Calculated properties

Compound & Space group & Case & Theory & Calculated band gap [eV] \\
\hline
Al$_5$P$_2$As$_3$ & Imm2 & - & r²SCAN0 & 2.9 \\
V$_3$Cu (010) & Cmmm & 3.9 Å film & HISS & 0.0 \\
LuCd & - & film, in (110) orientation,, about 13 Å thick, with Hg for the outermost Cd & WC & 0.0 \\
La2Pt2SbP & P3m1 & - & DFT (PBEsol) & 0.0 \\